When CaIr2P2 in P3221 is calculated with AMSET without the carriers' screening of phonons (r2SCAN's bands fitted to HSE06's, with spin-orbit coupling), the AMSET electron drift mobility at T = 600 K is 30 cm2/V·s, the maximum n-type power factor at 600 K (AMSET) is 74.2 μW/(cm K²), the Seebeck coefficient calculated with AMSET at 600 K and an electron concentration of 10¹⁹ cm⁻³ is -493 uV/K, the ZT at optimal n-type doping (T = 600 K, assumed κ$_{L}$) is 1.65, the AMSET electron mobility along the second-best axis at 600 K is 29 cm2/V·s and the Fröhlich scattering rate for electrons in the pristine material at 600 K is 43.4 per ps.

We ran AMSET without the carriers' screening of phonons (r2SCAN's bands fitted to HSE06's, with spin-orbit coupling) on Tl$_{2}$SiSe$_{3}$ in P$\bar{1}$ and found that its AMSET electron drift mobility at T = 600 K is 6 cm2/V·s, its maximum n-type power factor at 600 K (AMSET) is 7.0 μW/(cm K²), its Seebeck coefficient calculated with AMSET at 600 K and an electron concentration of 10¹⁹ cm⁻³ is -454 uV/K, its ZT at optimal n-type doping (T = 600 K, assumed κ$_{L}$) is 0.36, its AMSET electron mobility along the second-best axis at 600 K is 5 cm2/V·s and its Fröhlich scattering rate for electrons in the pristine material at 600 K is 430.2 per ps.

When Ag$_{2}$SiS$_{3}$ in P2$_{1}$/c is calculated with AMSET without the carriers' screening of phonons (r2SCAN's bands fitted to HSE06's, with spin-orbit coupling), the AMSET electron drift mobility at T = 600 K is 29 cm2/V·s, the maximum n-type power factor at 600 K (AMSET) is 2.8 μW/(cm K²), the Seebeck coefficient calculated with AMSET at 600 K and an electron concentration of 10¹⁹ cm⁻³ is -231 uV/K, the ZT at optimal n-type doping (T = 600 K, assumed κ$_{L}$) is 0.15, the AMSET electron mobility along the second-best axis at 600 K is 29 cm2/V·s and the Fröhlich scattering rate for electrons in the pristine material at 600 K is 197.7 per ps.

We ran AMSET without the carriers' screening of phonons (r2SCAN's bands fitted to HSE06's, with spin-orbit coupling) on chalcopyrite MgSnAs$_{2}$ and found that its AMSET electron drift mobility at T = 600 K is 598 cm2/V·s, its Seebeck coefficient calculated with AMSET at 600 K and an electron concentration of 10¹⁹ cm⁻³ is -129 uV/K, its AMSET electron mobility along the second-best axis at 600 K is 573 cm2/V·s, its Fröhlich scattering rate for electrons in the pristine material at 600 K is 23.3 per ps, its POP share of the total electron scattering rate at 600 K (pure crystal) is 95 % and its AMSET n-type PF_best/PF_worst at 600 K and the optimal doping for the best axis is 1.1.

We ran AMSET without the carriers' screening of phonons (r2SCAN's bands fitted to HSE06's, with spin-orbit coupling) on cerussite (PbCO3) in Pnma and found that its AMSET electron drift mobility at T = 600 K is 3 cm2/V·s, its maximum n-type power factor at 600 K (AMSET) is 1.0 μW/(cm K²), its Seebeck coefficient calculated with AMSET at 600 K and an electron concentration of 10¹⁹ cm⁻³ is -335 uV/K, its ZT at optimal n-type doping (T = 600 K, assumed κ$_{L}$) is 0.05, its AMSET electron mobility along the second-best axis at 600 K is 3 cm2/V·s and its Fröhlich scattering rate for electrons in the pristine material at 600 K is 737.1 per ps.

When AgCdGaTe$_{3}$ in Cc (temperature: 600, bands: hse06, carriers: electrons, doping: 19) is calculated with AMSET without the carriers' screening of phonons (r2SCAN's bands fitted to HSE06's, with spin-orbit coupling), the AMSET electron drift mobility at T = 600 K is 421 cm2/V·s, the AMSET electron mobility along the second-best axis at 600 K is 438 cm2/V·s, the POP share of the total electron scattering rate at 600 K (pure crystal) is 93 %, the Fröhlich scattering rate for electrons in the pristine material at 600 K is 33.7 per ps, the electron mobility at n = 10¹⁹ cm⁻³ and 600 K (AMSET) is 229 cm2/V·s and the σ (AMSET, n$_{e}$ = 10¹⁹ cm⁻³, T = 600 K) is 368 S/cm.

When cubic Hf$_{3}$N$_{4}$ in I$\bar{4}$3d is calculated with AMSET without the carriers' screening of phonons (r2SCAN's bands fitted to HSE06's, with spin-orbit coupling), the AMSET electron drift mobility at T = 600 K is 46 cm2/V·s, the maximum n-type power factor at 600 K (AMSET) is 9.3 μW/(cm K²), the Seebeck coefficient calculated with AMSET at 600 K and an electron concentration of 10¹⁹ cm⁻³ is -281 uV/K, the ZT at optimal n-type doping (T = 600 K, assumed κ$_{L}$) is 0.35, the AMSET electron mobility along the second-best axis at 600 K is 46 cm2/V·s and the Fröhlich scattering rate for electrons in the pristine material at 600 K is 89.9 per ps.

We ran AMSET without the carriers' screening of phonons (r2SCAN's bands fitted to HSE06's, with spin-orbit coupling) on ε-InSe and found that its AMSET electron drift mobility at T = 600 K is 213 cm2/V·s, its maximum n-type power factor at 600 K (AMSET) is 5.3 μW/(cm K²), its Seebeck coefficient calculated with AMSET at 600 K and an electron concentration of 10¹⁹ cm⁻³ is -150 uV/K, its ZT at optimal n-type doping (T = 600 K, assumed κ$_{L}$) is 0.26, its AMSET electron mobility along the second-best axis at 600 K is 193 cm2/V·s and its Fröhlich scattering rate for electrons in the pristine material at 600 K is 55.2 per ps.

We ran AMSET without the carriers' screening of phonons (r2SCAN's bands fitted to HSE06's, with spin-orbit coupling) on CuAlTeS in Cc and found that its AMSET electron drift mobility at T = 600 K is 76 cm2/V·s, its maximum n-type power factor at 600 K (AMSET) is 28.3 μW/(cm K²), its Seebeck coefficient calculated with AMSET at 600 K and an electron concentration of 10¹⁹ cm⁻³ is -384 uV/K, its ZT at optimal n-type doping (T = 600 K, assumed κ$_{L}$) is 1.01, its AMSET electron mobility along the second-best axis at 600 K is 72 cm2/V·s and its Fröhlich scattering rate for electrons in the pristine material at 600 K is 49.4 per ps.

We ran AMSET without the carriers' screening of phonons (r2SCAN's bands fitted to HSE06's, with spin-orbit coupling) on Cu$_{2}$MgSiS$_{4}$ in Pmn2$_{1}$ and found that its AMSET electron drift mobility at T = 600 K is 68 cm2/V·s, its maximum n-type power factor at 600 K (AMSET) is 6.6 μW/(cm K²), its Seebeck coefficient calculated with AMSET at 600 K and an electron concentration of 10¹⁹ cm⁻³ is -254 uV/K, its ZT at optimal n-type doping (T = 600 K, assumed κ$_{L}$) is 0.27, its AMSET electron mobility along the second-best axis at 600 K is 70 cm2/V·s and its Fröhlich scattering rate for electrons in the pristine material at 600 K is 66.3 per ps.

When YNiSb in F$\bar{4}$3m (temperature: 600, carriers: electrons, doping: 19) is calculated with AMSET, without screening, in r2SCAN with spin-orbit coupling, the AMSET electron drift mobility at T = 600 K is 75 cm2/V·s, the Seebeck coefficient calculated with AMSET at 600 K and an electron concentration of 10¹⁹ cm⁻³ is -382 uV/K and the maximum n-type power factor at 600 K (AMSET) is 134.2 μW/(cm K²).

We ran AMSET without the carriers' screening of phonons (r2SCAN's bands fitted to HSE06's, with spin-orbit coupling) on Rb2CuTaTe4 in Fddd and found that its AMSET electron drift mobility at T = 600 K is 2 cm2/V·s, its maximum n-type power factor at 600 K (AMSET) is 2.3 μW/(cm K²), its Seebeck coefficient calculated with AMSET at 600 K and an electron concentration of 10¹⁹ cm⁻³ is -469 uV/K, its ZT at optimal n-type doping (T = 600 K, assumed κ$_{L}$) is 0.13, its AMSET electron mobility along the second-best axis at 600 K is 1 cm2/V·s and its Fröhlich scattering rate for electrons in the pristine material at 600 K is 507.5 per ps.

When chalcopyrite CuGaS$_{2}$ in I$\bar{4}$2d (temperature: 600, bands: hse06, carriers: electrons, doping: 19) is calculated with AMSET without the carriers' screening of phonons (r2SCAN's bands fitted to HSE06's, with spin-orbit coupling), the AMSET electron drift mobility at T = 600 K is 155 cm2/V·s, the AMSET electron mobility along the second-best axis at 600 K is 152 cm2/V·s, the POP share of the total electron scattering rate at 600 K (pure crystal) is 92 %, the Fröhlich scattering rate for electrons in the pristine material at 600 K is 46.2 per ps, the electron mobility at n = 10¹⁹ cm⁻³ and 600 K (AMSET) is 101 cm2/V·s and the σ (AMSET, n$_{e}$ = 10¹⁹ cm⁻³, T = 600 K) is 162 S/cm.

We ran AMSET without the carriers' screening of phonons (r2SCAN's bands fitted to HSE06's, with spin-orbit coupling) on CuGaSeS in I212121 and found that its AMSET electron drift mobility at T = 600 K is 226 cm2/V·s, its maximum n-type power factor at 600 K (AMSET) is 6.8 μW/(cm K²), its Seebeck coefficient calculated with AMSET at 600 K and an electron concentration of 10¹⁹ cm⁻³ is -170 uV/K, its ZT at optimal n-type doping (T = 600 K, assumed κ$_{L}$) is 0.33, its AMSET electron mobility along the second-best axis at 600 K is 226 cm2/V·s and its Fröhlich scattering rate for electrons in the pristine material at 600 K is 40.1 per ps.

When hawleyite (CdS) is calculated with AMSET without the carriers' screening of phonons (r2SCAN's bands fitted to HSE06's, with spin-orbit coupling), the AMSET electron drift mobility at T = 600 K is 86 cm2/V·s, the maximum n-type power factor at 600 K (AMSET) is 3.4 μW/(cm K²), the Seebeck coefficient calculated with AMSET at 600 K and an electron concentration of 10¹⁹ cm⁻³ is -176 uV/K, the ZT at optimal n-type doping (T = 600 K, assumed κ$_{L}$) is 0.17, the AMSET electron mobility along the second-best axis at 600 K is 86 cm2/V·s and the Fröhlich scattering rate for electrons in the pristine material at 600 K is 100.5 per ps.

We ran AMSET without the carriers' screening of phonons (r2SCAN's bands fitted to HSE06's, with spin-orbit coupling) on Ag$_{2}$BeGeO$_{4}$ in I$\bar{4}$ and found that its AMSET electron drift mobility at T = 600 K is 21 cm2/V·s, its maximum n-type power factor at 600 K (AMSET) is 2.3 μW/(cm K²), its Seebeck coefficient calculated with AMSET at 600 K and an electron concentration of 10¹⁹ cm⁻³ is -241 uV/K, its ZT at optimal n-type doping (T = 600 K, assumed κ$_{L}$) is 0.12, its AMSET electron mobility along the second-best axis at 600 K is 21 cm2/V·s and its Fröhlich scattering rate for electrons in the pristine material at 600 K is 228.5 per ps.

When MgGeP$_{2}$ in I$\bar{4}$2d is calculated with AMSET without the carriers' screening of phonons (r2SCAN's bands fitted to HSE06's, with spin-orbit coupling), the AMSET electron drift mobility at T = 600 K is 93 cm2/V·s, the maximum n-type power factor at 600 K (AMSET) is 29.2 μW/(cm K²), the Seebeck coefficient calculated with AMSET at 600 K and an electron concentration of 10¹⁹ cm⁻³ is -358 uV/K, the ZT at optimal n-type doping (T = 600 K, assumed κ$_{L}$) is 0.92, the AMSET electron mobility along the second-best axis at 600 K is 88 cm2/V·s and the Fröhlich scattering rate for electrons in the pristine material at 600 K is 42.3 per ps.

When CdZn4Se4S in Imm2 is calculated with AMSET without the carriers' screening of phonons (r2SCAN's bands fitted to HSE06's, with spin-orbit coupling), the AMSET electron drift mobility at T = 600 K is 127 cm2/V·s, the maximum n-type power factor at 600 K (AMSET) is 4.1 μW/(cm K²), the Seebeck coefficient calculated with AMSET at 600 K and an electron concentration of 10¹⁹ cm⁻³ is -160 uV/K, the ZT at optimal n-type doping (T = 600 K, assumed κ$_{L}$) is 0.20, the AMSET electron mobility along the second-best axis at 600 K is 128 cm2/V·s and the Fröhlich scattering rate for electrons in the pristine material at 600 K is 85.4 per ps.

When Ag$_{2}$ZnSiO$_{4}$ in Pc is calculated with AMSET without the carriers' screening of phonons (r2SCAN's bands fitted to HSE06's, with spin-orbit coupling), the AMSET electron drift mobility at T = 600 K is 16 cm2/V·s, the maximum n-type power factor at 600 K (AMSET) is 2.1 μW/(cm K²), the Seebeck coefficient calculated with AMSET at 600 K and an electron concentration of 10¹⁹ cm⁻³ is -253 uV/K, the ZT at optimal n-type doping (T = 600 K, assumed κ$_{L}$) is 0.11, the AMSET electron mobility along the second-best axis at 600 K is 16 cm2/V·s and the Fröhlich scattering rate for electrons in the pristine material at 600 K is 272.2 per ps.

We ran AMSET without the carriers' screening of phonons (r2SCAN's bands fitted to HSE06's, with spin-orbit coupling) on Cu2InAlSe2S2 in P1 and found that its AMSET electron drift mobility at T = 600 K is 148 cm2/V·s, its maximum n-type power factor at 600 K (AMSET) is 6.1 μW/(cm K²), its Seebeck coefficient calculated with AMSET at 600 K and an electron concentration of 10¹⁹ cm⁻³ is -185 uV/K, its ZT at optimal n-type doping (T = 600 K, assumed κ$_{L}$) is 0.29, its AMSET electron mobility along the second-best axis at 600 K is 149 cm2/V·s and its Fröhlich scattering rate for electrons in the pristine material at 600 K is 55.3 per ps.

We ran AMSET without the carriers' screening of phonons (r2SCAN's bands fitted to HSE06's, with spin-orbit coupling) on BaTeS$_{3}$ in Pnma and found that its AMSET electron drift mobility at T = 600 K is 2 cm2/V·s, its maximum n-type power factor at 600 K (AMSET) is 2.4 μW/(cm K²), its Seebeck coefficient calculated with AMSET at 600 K and an electron concentration of 10¹⁹ cm⁻³ is -460 uV/K, its ZT at optimal n-type doping (T = 600 K, assumed κ$_{L}$) is 0.13, its AMSET electron mobility along the second-best axis at 600 K is 2 cm2/V·s and its Fröhlich scattering rate for electrons in the pristine material at 600 K is 613.7 per ps.

We ran AMSET without the carriers' screening of phonons (r2SCAN's bands fitted to HSE06's, with spin-orbit coupling) on PbSnTe$_{2}$ in R$\bar{3}$m and found that its AMSET electron drift mobility at T = 600 K is 491 cm2/V·s, its maximum n-type power factor at 600 K (AMSET) is 20.5 μW/(cm K²), its Seebeck coefficient calculated with AMSET at 600 K and an electron concentration of 10¹⁹ cm⁻³ is -155 uV/K, its ZT at optimal n-type doping (T = 600 K, assumed κ$_{L}$) is 0.46, its AMSET electron mobility along the second-best axis at 600 K is 437 cm2/V·s and its Fröhlich scattering rate for electrons in the pristine material at 600 K is 48.4 per ps.

When YAgTe$_{2}$ in P$\bar{4}$2$_{1}$m is calculated with AMSET without the carriers' screening of phonons (r2SCAN's bands fitted to HSE06's, with spin-orbit coupling), the AMSET electron drift mobility at T = 600 K is 17 cm2/V·s, the maximum n-type power factor at 600 K (AMSET) is 17.9 μW/(cm K²), the Seebeck coefficient calculated with AMSET at 600 K and an electron concentration of 10¹⁹ cm⁻³ is -410 uV/K, the ZT at optimal n-type doping (T = 600 K, assumed κ$_{L}$) is 0.59, the AMSET electron mobility along the second-best axis at 600 K is 10 cm2/V·s and the Fröhlich scattering rate for electrons in the pristine material at 600 K is 170.0 per ps.

When InSe$_{2}$ in C2/m is calculated with AMSET without the carriers' screening of phonons (r2SCAN's bands fitted to HSE06's, with spin-orbit coupling), the AMSET electron drift mobility at T = 600 K is 108 cm2/V·s, the maximum n-type power factor at 600 K (AMSET) is 7.4 μW/(cm K²), the Seebeck coefficient calculated with AMSET at 600 K and an electron concentration of 10¹⁹ cm⁻³ is -205 uV/K, the ZT at optimal n-type doping (T = 600 K, assumed κ$_{L}$) is 0.30, the AMSET electron mobility along the second-best axis at 600 K is 137 cm2/V·s and the Fröhlich scattering rate for electrons in the pristine material at 600 K is 73.4 per ps.

We ran AMSET without the carriers' screening of phonons (r2SCAN's bands fitted to HSE06's, with spin-orbit coupling) on MgHgTe$_{2}$ in R3m and found that its AMSET electron drift mobility at T = 600 K is 250 cm2/V·s, its maximum n-type power factor at 600 K (AMSET) is 3.6 μW/(cm K²), its Seebeck coefficient calculated with AMSET at 600 K and an electron concentration of 10¹⁹ cm⁻³ is -112 uV/K, its ZT at optimal n-type doping (T = 600 K, assumed κ$_{L}$) is 0.19, its AMSET electron mobility along the second-best axis at 600 K is 297 cm2/V·s and its Fröhlich scattering rate for electrons in the pristine material at 600 K is 70.3 per ps.

We ran AMSET without the carriers' screening of phonons (r2SCAN's bands fitted to HSE06's, with spin-orbit coupling) on K$_{8}$As$_{2}$Te in R$\bar{3}$m (temperature: 600, bands: hse06, carriers: electrons, doping: 19) and found that its AMSET electron drift mobility at T = 600 K is 28 cm2/V·s, its AMSET electron mobility along the second-best axis at 600 K is 28 cm2/V·s, its POP share of the total electron scattering rate at 600 K (pure crystal) is 100 %, its Fröhlich scattering rate for electrons in the pristine material at 600 K is 251.0 per ps, its electron mobility at n = 10¹⁹ cm⁻³ and 600 K (AMSET) is 26 cm2/V·s and its σ (AMSET, n$_{e}$ = 10¹⁹ cm⁻³, T = 600 K) is 41 S/cm.

We ran AMSET without the carriers' screening of phonons (r2SCAN's bands fitted to HSE06's, with spin-orbit coupling) on Cd$_{3}$Te$_{2}$S in P3m1 and found that its AMSET electron drift mobility at T = 600 K is 138 cm2/V·s, its maximum n-type power factor at 600 K (AMSET) is 3.6 μW/(cm K²), its Seebeck coefficient calculated with AMSET at 600 K and an electron concentration of 10¹⁹ cm⁻³ is -150 uV/K, its ZT at optimal n-type doping (T = 600 K, assumed κ$_{L}$) is 0.19, its AMSET electron mobility along the second-best axis at 600 K is 134 cm2/V·s and its Fröhlich scattering rate for electrons in the pristine material at 600 K is 81.4 per ps.

We ran AMSET without the carriers' screening of phonons (r2SCAN's bands fitted to HSE06's, with spin-orbit coupling) on Mg$_{2}$Sn$_{2}$As$_{3}$P in C2 and found that its AMSET electron drift mobility at T = 600 K is 508 cm2/V·s, its Seebeck coefficient calculated with AMSET at 600 K and an electron concentration of 10¹⁹ cm⁻³ is -140 uV/K, its AMSET electron mobility along the second-best axis at 600 K is 497 cm2/V·s, its Fröhlich scattering rate for electrons in the pristine material at 600 K is 24.0 per ps, its POP share of the total electron scattering rate at 600 K (pure crystal) is 94 % and its AMSET n-type PF_best/PF_worst at 600 K and the optimal doping for the best axis is 1.2.

When hexagonal GaTe in P63/mmc is calculated with AMSET without the carriers' screening of phonons (r2SCAN's bands fitted to HSE06's, with spin-orbit coupling), the AMSET electron drift mobility at T = 600 K is 155 cm2/V·s, the maximum n-type power factor at 600 K (AMSET) is 29.2 μW/(cm K²), the Seebeck coefficient calculated with AMSET at 600 K and an electron concentration of 10¹⁹ cm⁻³ is -321 uV/K, the ZT at optimal n-type doping (T = 600 K, assumed κ$_{L}$) is 1.02, the AMSET electron mobility along the second-best axis at 600 K is 157 cm2/V·s and the Fröhlich scattering rate for electrons in the pristine material at 600 K is 38.7 per ps.

We ran AMSET without the carriers' screening of phonons (r2SCAN's bands fitted to HSE06's, with spin-orbit coupling) on Cu2MgSiTe4 in I-42m and found that its AMSET electron drift mobility at T = 600 K is 87 cm2/V·s, its Seebeck coefficient calculated with AMSET at 600 K and an electron concentration of 10¹⁹ cm⁻³ is -323 uV/K, its AMSET electron mobility along the second-best axis at 600 K is 97 cm2/V·s, its Fröhlich scattering rate for electrons in the pristine material at 600 K is 38.0 per ps, its POP share of the total electron scattering rate at 600 K (pure crystal) is 83 % and its σ (AMSET, n$_{e}$ = 10¹⁹ cm⁻³, T = 600 K) is 91 S/cm.

We ran AMSET without the carriers' screening of phonons (r2SCAN's bands fitted to HSE06's, with spin-orbit coupling) on MgZnTe$_{2}$ in P$\bar{4}$m2 and found that its AMSET electron drift mobility at T = 600 K is 122 cm2/V·s, its maximum n-type power factor at 600 K (AMSET) is 6.7 μW/(cm K²), its Seebeck coefficient calculated with AMSET at 600 K and an electron concentration of 10¹⁹ cm⁻³ is -183 uV/K, its ZT at optimal n-type doping (T = 600 K, assumed κ$_{L}$) is 0.23, its AMSET electron mobility along the second-best axis at 600 K is 128 cm2/V·s and its Fröhlich scattering rate for electrons in the pristine material at 600 K is 76.0 per ps.

When Mo$_{2}$SBr$_{2}$ in Cmcm is calculated with AMSET without the carriers' screening of phonons (r2SCAN's bands fitted to HSE06's, with spin-orbit coupling), the AMSET electron drift mobility at T = 600 K is 15 cm2/V·s, the maximum n-type power factor at 600 K (AMSET) is 7.4 μW/(cm K²), the Seebeck coefficient calculated with AMSET at 600 K and an electron concentration of 10¹⁹ cm⁻³ is -451 uV/K, the ZT at optimal n-type doping (T = 600 K, assumed κ$_{L}$) is 0.40, the AMSET electron mobility along the second-best axis at 600 K is 19 cm2/V·s and the Fröhlich scattering rate for electrons in the pristine material at 600 K is 68.6 per ps.